{"compound": "LaSb3Te6", "space_group": "P21/m", "method": "r²SCAN+rVV10", "shear modulus [GPa]": 13.2, "Young's modulus E [GPa]": 34.3, "lateral contraction ratio ν": 0.30, "theoretical density [g/cc]": 6.13, "bulk modulus [GPa]": 28.1, "elastic anisotropy index Aᵁ": 1.6}
{"compound": "CsAl(SO₄)₂", "space_group": "P-3m1, No. 164", "method": "DFT-HSE06", "theoretical direct band gap [eV]": 7.57, "theoretical E_g^SOC [eV]": 7.57}
{"compound": "Pu₂OCl₃", "space_group": "C2/m, No. 12", "method": "r²SCAN+U", "shortest Pu–O bond length [Å]": 2.33, "shortest Pu–Cl bond length [Å]": 2.84}
{"compound": "Sr₅YIn₆", "space_group": "Immm, No. 71", "method": "DFT-r2SCAN", "K_0 [GPa]": 35}
{"compound": "YNiSi₂", "space_group": "Cmcm, No. 63", "method": "DFT-r2SCAN", "enthalpy of formation [eV/atom]": -0.87}
{"compound": "TlOs(SO₄)₂", "space_group": "C2/m, No. 12", "method": "r²SCAN shifted to the HSE06 gap", "n(0)": 1.83, "ε_∞": 3.35, "589 nm refractive index": 1.89, "long-wavelength Δn": 0.113, "Δn(589 nm)": 0.183, "threshold energy for direct absorption of 1 per micrometer [eV]": 2.57}
{"compound": "Y₄GePSe₂", "space_group": "P2/m, No. 10", "method": "DFT-r2SCAN", "CIELAB lightness L*": 62, "redness (a*)": 2, "color parameter b*": 2, "CIELAB chroma": 2}
{"compound": "Mg₄Ni₂Sn₅", "space_group": "P2/m, No. 10", "method": "DFT-r2SCAN", "R at λ = 450 nm [%]": 70, "R at λ = 550 nm [%]": 71, "R at λ = 633 nm [%]": 73, "R at λ = 650 nm [%]": 74}
{"compound": "CaLaN", "space_group": "P3m1, No. 156", "method": "r²SCAN+rVV10", "plasma energy [eV]": 1.77, "root-mean-square Fermi velocity [×10⁵ m/s]": 2.14, "ρλ [×10⁻¹⁶ Ω m²]": 37.8, "ħω_p,min [eV]": 1.76, "Drude plasma energy (maximum over directions) [eV]": 1.77, "ρ_0λ along the best axis [×10⁻¹⁶ Ω m²]": 35.5}
{"compound": "Tb₅CuBi₃", "space_group": "P-62m, No. 189", "method": "r²SCAN+rVV10", "remark": "metallic, and in good metals electrons carry most of the heat", "B/G": 2.27, "P-wave velocity V_P [km s⁻¹]": 3.24, "transverse acoustic velocity [km s⁻¹]": 1.71, "Debye sound velocity v_D [km s⁻¹]": 1.91, "T_Debye [K]": 191, "lower limit of lattice thermal conductivity [W/(m·K)]": 0.42}
{"compound": "VSe3", "space_group": "P21/m", "method": "r²SCAN+rVV10", "atomic volume [Å³ per atom]": 21.2}
{"compound": "MgCuAl", "space_group": "Amm2, No. 38", "method": "DFT-r2SCAN", "hyperbolic bandwidth [eV]": 0.00, "absorptive part ε_2 of the interband dielectric function averaged from 800 to 2500 nm": 81}
{"compound": "SrPdIn₂Si", "space_group": "I4mm, No. 107", "method": "DFT-r2SCAN", "real part of the relative permittivity at 633 nm": 8.8, "imaginary dielectric function ε_2(633 nm)": 25}
{"compound": "V₃Se₂S₄", "space_group": "P3m1, No. 156", "method": "r²SCAN+rVV10", "shortest V–S bond length [Å]": 2.37, "shortest V–Se bond length [Å]": 2.46}
{"compound": "Ba2Ir2InSn3", "space_group": "Cm", "method": "DFT-r2SCAN", "volume-normalized absorption cross section of a small nanosphere in water (400–700 nm) [μm²/μm³]": 20, "volume-normalized absorption cross section of a small nanosphere in water (700–1350 nm) [μm²/μm³]": 7.6}
{"compound": "Zr2PdCu3Al2", "space_group": "P3m1", "method": "DFT-r2SCAN", "absorptive part ε_2 of the interband dielectric function averaged from 800 to 2500 nm": 28}